DFT results

| formula | system | functional | shortest bond from the adsorbed P to the surface's In [Å] | shortest bond from the adsorbed P to the surface's P [Å] |
|---|---|---|---|---|
| H-covered InP(001)-2×2 | reaction P2(g) → P2* (adsorption of a growth species), one H on each dimer, 1.39 nm² cell | r²SCAN+rVV10 | 2.74 | 2.23 |